Computed values

SiOCH model surface of methylated a-SiO<sub>2</sub> (2.8 Si-CH<sub>3</sub>/nm², 1.4 OH/nm²), reaction Mo(PhEt)2 → Mo(PhEt)* + PhEt (Mo(PhEt)2 = bis(ethylbenzene)molybdenum), 1.45 nm² cell, gas at 10 Pa; transition-state theory on HSE06-D3(BJ)//r2SCAN+rVV10 (remark: r2SCAN+rVV10 missed its lab check on sticking probabilities; a higher saddle may lie on the way; a lower path may exist; an approximate top, which may be no true saddle; one patch of a glass that a learned potential made; the saddle covers only part of the step; the saddle may be that of another motion; the slab may have a lower form); Arrhenius activation energy for reaction from the adsorbed state (250 °C): 2.30 eV; common logarithm of the rate coefficient for the reverse process (per second) at 250 °C: 12.5; log10 of the reaction probability per surface collision at 250 °C: -20.1
bare tungsten(110), reaction Hf(NMe2)4 → Hf(NMe2)3* + NMe2* (Hf(NMe2)4 = tetrakis(dimethylamido)hafnium) at a full inhibitor layer of CF3C2H4SH (bound by CF3C2H4SH → C3H4SF3* + ½ H2; 6.1 per nm²), 1.48 nm² cell; r2SCAN+rVV10 (remark: not checked against measurements; a surface atom is drawn up, over an unknown barrier; from a constrained structure, not a true saddle); energy of the transition state with respect to the separated reactants: 8.66 eV; activation barrier relative to the adsorbed state: 9.26 eV; TS energy on the inhibited surface relative to that on the uninhibited surface, each at its best site: 12.24 eV
amorphous MoO3 with 4.1 OH per nm² (a model of molybdenum's native oxide), reaction O-H* + Ru(tmm)(CO)3 → O-Ru(CO)3(tmm·H)* (Ru(tmm)(CO)3 = tricarbonyl(trimethylenemethane)ruthenium) at a full inhibitor layer of ethanol (bound by EtOH + OH* → C2H5O* + H2O; 3.4 per nm²), 1.46 nm² cell; optB88-vdW//r2SCAN+rVV10 (remark: not checked against measurements; from a constrained structure, not a true saddle; one patch of a glass that a learned potential made); energy of the transition state with respect to the separated reactants: -0.14 eV; activation barrier relative to the adsorbed state: 0.81 eV; TS energy on the inhibited surface relative to that on the uninhibited surface, each at its best site: -0.14 eV
bare TiN(100) slab, inhibitor layer of phenylphosphonic acid (bound by PhPO3H2 → PC6H6O3* + ½ H2), 1.78 nm² cell; optB88-vdW//r2SCAN+rVV10 (remark: r2SCAN+rVV10 missed its lab check on layers' densities and losses; its electronic state is in doubt); differential adsorption reaction energy per molecule, 0 → 0.6 molecules/nm² (negative = exothermic): -3.41 eV
hydroxylated rutile SnO<sub>2</sub>(110) surface, terminal OH density 4.7 nm⁻² and bridging OH density 4.7 nm⁻², reaction O-H* + MoOCl4 → O-MoCl4(OH)*, 1.29 nm² cell, gas at 10 Pa; transition-state theory on HSE06-D3(BJ)//r2SCAN+rVV10 (remark: r2SCAN+rVV10 missed its lab check on sticking probabilities; a lower, reacted state exists; includes a surface proton's move; other bonds change too; sensitive to the slab's thickness; the product can fall back, so it assumes a further step that takes 1 s; the saddle may be that of another motion; with estimated vibrations); log10 of the net turnover frequency in s⁻¹ at 150 °C, neglecting competing reactions: -10.7; log10 of the net turnover frequency in s⁻¹ at 250 °C, neglecting competing reactions: -8.8; log10 of the net turnover frequency in s⁻¹ at 350 °C, neglecting competing reactions: -9.1; log10 of the net turnover frequency in s⁻¹ at 450 °C, neglecting competing reactions: -9.8
β-Si3N4(0001) with 6.0 OH and 6.0 NH per nm², carrying the product of O-H* + Ru(EtCp)(NC4H4) → O-Ru(EtCp)* + pyrrole, H2 adsorbed, 1.50 nm² cell; transition-state theory on rev-vdW-DF2//r2SCAN+rVV10 (remark: not checked against measurements; the slab has a lower form); Arrhenius activation energy of molecular desorption at 250 °C: 0.43 eV; log10 of the molecular desorption rate constant in s⁻¹ at 150 °C: 10.1; log10 of the molecular desorption rate constant in s⁻¹ at 250 °C: 11.1; log10 of the molecular desorption rate constant in s⁻¹ at 350 °C: 11.8; log10 of the molecular desorption rate constant in s⁻¹ at 450 °C: 12.2
bare copper(111), reaction Cu(dmap)2 → C10H23CuN2O2* + H* (by C-H scission; Cu(dmap)2 = bis(1-dimethylamino-2-propoxo)copper), 1.48 nm² cell, gas at 10 Pa; transition-state theory on rev-vdW-DF2//r2SCAN+rVV10 (remark: this method missed its lab check on sticking probabilities; a lower, reacted state exists; assumes that the H is carried off; with estimated vibrations); log10 of the net turnover frequency in s⁻¹ at 150 °C, neglecting competing reactions: 1.9; log10 of the net turnover frequency in s⁻¹ at 250 °C, neglecting competing reactions: 3.7; log10 of the net turnover frequency in s⁻¹ at 350 °C, neglecting competing reactions: 4.1; log10 of the net turnover frequency in s⁻¹ at 450 °C, neglecting competing reactions: 4.1
bare ruthenium(0001), reaction C3H7O* + H2O → iPrOH + OH* at a full inhibitor layer of isopropanol (bound by iPrOH → C3H7O* + ½ H2; 3.8 per nm²), 1.57 nm² cell; r2SCAN+rVV10 (remark: this method missed its lab check on layers' densities and losses; a lower path may exist; a structure isn't fully relaxed); energy of the transition state with respect to the separated reactants: 0.00 eV
bare Co(0001), reaction Ru(PhEt)(Et-chd) → Ru(Et-chd)* + PhEt* (Ru(PhEt)(Et-chd) = (1-ethyl-1,4-cyclohexadiene)(ethylbenzene)ruthenium), 1.47 nm² cell, gas at 10 Pa; transition-state theory on rev-vdW-DF2//r2SCAN+rVV10 (remark: this method missed its lab check on sticking probabilities; crowded by its periodic images; from a constrained structure, not a true saddle; the adsorbed molecule has a nearly broken bond; with estimated vibrations); log10 of the net turnover frequency in s⁻¹ at 150 °C, neglecting competing reactions: 4.2; log10 of the net turnover frequency in s⁻¹ at 250 °C, neglecting competing reactions: 4.1; log10 of the net turnover frequency in s⁻¹ at 350 °C, neglecting competing reactions: 4.0; log10 of the net turnover frequency in s⁻¹ at 450 °C, neglecting competing reactions: 3.5
a-HfO<sub>2</sub> with a surface OH coverage of 6.7 per nm², reaction Hf(NEtMe)4 → Hf(NEtMe)3* + NEtMe* (Hf(NEtMe)4 = tetrakis(ethylmethylamido)hafnium), 1.19 nm² cell; r2SCAN+rVV10 (remark: this method missed its lab check on barriers; one patch of a glass that a learned potential made); energy of the transition state with respect to the separated reactants: -0.91 eV
bare Mo(110), reaction C6H17N2Si* → CH2* + C5H15N2Si* at a full inhibitor layer of bis(dimethylamino)dimethylsilane (bound by SiMe2(NMe2)2 → SiC6H17N2* + ½ H2; 2.0 per nm²), 1.54 nm² cell; r2SCAN+rVV10; Si–C separation at the saddle point for the bond that breaks: 1.98 angstrom; lower bound on ν<sub>imag</sub> of the transition state: 121 1/cm; ΔZPE‡: -0.05 eV
unpassivated (111)-oriented CoSi<sub>2</sub> with a terminal Si-Co-Si trilayer, reaction MoCl5 → MoCl4* + Cl* at a full inhibitor layer of aniline (bound by aniline → C6H6N* + H*; 3.6 per nm²), 1.10 nm² cell, gas at 10 Pa; transition-state theory on optB88-vdW//r2SCAN+rVV10 (remark: not checked against measurements; an unconfirmed saddle; with estimated vibrations); common logarithm of the rate coefficient for the reverse process (per second) at 400 °C: 4.5
clean distorted cubic-phase TaN(100), full inhibitor layer of (dimethylamino)trimethylsilane (bound by SiMe3(NMe2) → SiC5H14N* + ½ H2), 1.54 nm² cell, 1.9 molecules per nm²; rev-vdW-DF2//r2SCAN+rVV10 (remark: r2SCAN+rVV10 missed its lab check on layers' densities and losses; its electronic state is in doubt); average reaction energy per molecule: -1.47 eV
Si(100)-(2×1) with Cl-Si-Si-Cl surface dimers (one Cl per dimer atom), reaction Hf(MeCp)2Me(OMe) → HfC13H17O(Cl)* + CH3* (in which the surface's Si-Cl bond parts, with what it took from the surface in brackets; Hf(MeCp)2Me(OMe) = methoxo(methyl)bis(methylcyclopentadienyl)hafnium), 1.18 nm² cell, gas at 10 Pa; transition-state theory on rev-vdW-DF2//r2SCAN+rVV10 (remark: this method missed its lab check on sticking probabilities; with estimated vibrations); log k (base 10, k in s⁻¹) for the surface reaction from the adsorbed state at 250 °C: -4.4
amorphous WO3 with 4.1 OH per nm² (a model of tungsten's native oxide), carrying the product of O-H* + Ru(C6H6)(chd) → O-Ru(C6H6)(chd·H)*, H2 adsorbed, 1.46 nm² cell; transition-state theory on ωB97M-V//r2SCAN+rVV10 (remark: not checked against measurements; one patch of a glass that a learned potential made); Arrhenius activation energy of molecular desorption at 250 °C: 0.01 eV; log10 of the molecular desorption rate constant in s⁻¹ at 150 °C: 12.0; log10 of the molecular desorption rate constant in s⁻¹ at 250 °C: 12.0; log10 of the molecular desorption rate constant in s⁻¹ at 350 °C: 12.0; log10 of the molecular desorption rate constant in s⁻¹ at 450 °C: 12.0
Si<sub>0.5</sub>Ge<sub>0.5</sub>(100) terminated with OH on the Si atom and H on the Ge atom of every dimer, on alternate sides of the row, reaction O-[C3H9Si]* + MoO2Cl2 → O-MoOCl2(O[C3H9Si])* at a full inhibitor layer of (dimethylamino)trimethylsilane (bound by SiMe3(NMe2) + H* → SiC3H9* + C2H7N; 3.3 per nm²), less one molecule per cell,, 1.22 nm² cell, gas at 10 Pa; transition-state theory on optB88-vdW//r2SCAN+rVV10 (remark: not checked against measurements; one random arrangement of the alloy; the product can fall back, so it assumes a further step that takes 1 s; with estimated vibrations); log10 of the net turnover frequency in s⁻¹ at 250 °C, neglecting competing reactions: -10.7; log10 of the net turnover frequency in s⁻¹ at 400 °C, neglecting competing reactions: -11.5; log10 of the net turnover frequency in s⁻¹ at 550 °C, neglecting competing reactions: -12.1
native oxide of Co metal (wurtzite CoO(0001) model, 5.7 bridging OH groups per nm²), H2 adsorbed on a full inhibitor layer of 3-hexyne (bound by hexyne + H* → C6H11*; 2.8 per nm²), 1.40 nm² cell; transition-state theory on optB88-vdW//r2SCAN+rVV10 (remark: r2SCAN+rVV10 missed its lab check on layers' densities and losses; this method nearly closes the oxide's gap); log10 of the molecular desorption rate constant in s⁻¹ at 150 °C: 11.2; log10 of the molecular desorption rate constant in s⁻¹ at 250 °C: 11.2; log10 of the molecular desorption rate constant in s⁻¹ at 350 °C: 11.2; log10 of the molecular desorption rate constant in s⁻¹ at 450 °C: 11.1
a-Si<sub>2</sub>N<sub>2</sub>O with mixed termination (1.7 NH<sub>2</sub> + 3.4 OH + 3.4 NH per nm²), reaction O-H* + RuCp2 → O-Ru(C5H5)* + CpH (RuCp2 = bis(cyclopentadienyl)ruthenium), 1.18 nm² cell, gas at 10 Pa; transition-state theory on HSE06-D3(BJ)//r2SCAN+rVV10 (remark: r2SCAN+rVV10 missed its lab check on sticking probabilities; its edge-sharing tetrahedra may be unusually reactive; one patch of a glass that a learned potential made; the product can fall back, so it assumes a further step that takes 1 s; the slab has a lower form); log10 of the net turnover frequency in s⁻¹ at 150 °C, neglecting competing reactions: -22.0; log10 of the net turnover frequency in s⁻¹ at 250 °C, neglecting competing reactions: -16.8; log10 of the net turnover frequency in s⁻¹ at 350 °C, neglecting competing reactions: -13.6; log10 of the net turnover frequency in s⁻¹ at 450 °C, neglecting competing reactions: -11.6
AlN(0001), with NH2 on three in four of the top Al atoms and NH3 on the rest, carrying the product of N-H* + RuCp2 → N-Ru(C5H5)* + CpH, H2 adsorbed, 1.00 nm² cell, gas at 10 Pa; transition-state theory on r2SCAN+rVV10 (remark: not checked against measurements; the polar slab has an unscreened field; the reference surface relaxed to a lower form); log10 θ<sub>eq</sub> of the intact molecule at 250 °C, neglecting reactions: -7.5
bare β-Mo2N(001), reaction SiMe3(NMe2) → SiMe3* + NMe2* (SiMe3(NMe2) = (dimethylamino)trimethylsilane), 1.44 nm² cell; r2SCAN+rVV10 (remark: not checked against measurements; r2SCAN+rVV10's magnetism here may be an artefact; the path was followed in a higher electronic state; the slab has a lower form); ΔE<sub>r</sub> for forming the adsorbed products from the non-interacting reactants: -1.58 eV
bare amorphous Al2O3, reaction Ru(tmm)(CO)3 → RuC7H6O3* (in which its C bonds to the surface's O; Ru(tmm)(CO)3 = tricarbonyl(trimethylenemethane)ruthenium), 1.11 nm² cell; rev-vdW-DF2//r2SCAN+rVV10 (remark: not checked against measurements; one patch of a glass that a learned potential made); ΔE<sub>r</sub> for forming the adsorbed products from the non-interacting reactants: -0.94 eV